DFT results

At the transition-state theory on HSE06-D3(BJ)//r²SCAN+rVV10 level, bis(cyclopentadienyl)dihydridomolybdenum adsorbed on amorphous SiO2 with a methylated surface, used as a model of SiOCH, having 2.8 Si-CH3 and 1.4 OH per square nanometer (1.45 nm² cell) (remark: not checked against measurements; one patch of a glass that a learned potential made; the slab may have a lower form) shows an Arrhenius activation energy for molecular desorption (250 °C) of 0.89 eV, a log10 of the molecular desorption rate constant in s⁻¹ at 150 °C of 6.6, a log10 of the molecular desorption rate constant in s⁻¹ at 250 °C of 8.6, a log10 of the molecular desorption rate constant in s⁻¹ at 350 °C of 10.0 and a log10 of the molecular desorption rate constant in s⁻¹ at 450 °C of 10.9.